## Ca2Ag3Ga3 (Pm)
PET-OMat-S (machine-learned potential) results
bulk modulus: 50 GPa

## rhombohedral LuGa2AlO6 (R3, no. 146)
SevenNet-0 (machine-learned potential) results
bulk modulus: 181 GPa

## CaMg5SnGeO2 (Amm2)
MACE-MPA-0 (machine-learned potential) results
bulk modulus: 67 GPa

## rhombohedral ordered InTe0.5Se0.5 (R3m, no. 160)
PBE+D3(BJ) results
bulk modulus: 25 GPa

## trigonal Sn3S2Se (P-3m1, no. 164), on the lattice of Cd3S2Se
r2SCAN results
bulk modulus: 111 GPa

## orthorhombic MgZn2Se3 (Imm2, no. 44)
MACE-MPA-0 (machine-learned potential) results
bulk modulus: 52 GPa

## Zn3Bi2S2Cl8 (C2/m)
PET-OMAD-S+D3(BJ) (machine-learned potential) results
bulk modulus: 39 GPa

## La3ScO6 (R3)
MACE-MPA-0 (machine-learned potential) results
bulk modulus: 95 GPa

## BaCa7Zn4S12 (Pm)
PET-OMat-S (machine-learned potential) results
bulk modulus: 49 GPa

## monoclinic Ti6CP5 (P2/m, no. 10)
SevenNet-l3i5 (machine-learned potential) results
bulk modulus: 143 GPa

## cubic ScAg3C (Pm-3m, no. 221)
PBEsol results
bulk modulus: 133 GPa

## cubic AgZn (Pm-3m, no. 221), on the lattice of AgCd
PBE+D3(BJ) results
bulk modulus: 32 GPa

## triclinic Ge6STe5 (P1, no. 1)
SevenNet-0 (machine-learned potential) results
bulk modulus: 21 GPa

## Ni (Fm-3m)
PET-OMat-S (machine-learned potential) results
bulk modulus: 207 GPa
lab value: bulk modulus 176 GPa (polycrystal, annealed, commercial purity)

## Cr4CN3 (Pm-3m)
PBEsol results
remark: not the ground state; doubtful
bulk modulus: 293 GPa

## bct Sn (I4/mmm, no. 139)
PBEsol results
bulk modulus: 56 GPa
lab value: bulk modulus 56.65 GPa (body-centered tetragonal, high-pressure phase, extrapolated to zero pressure, diamond anvil XRD)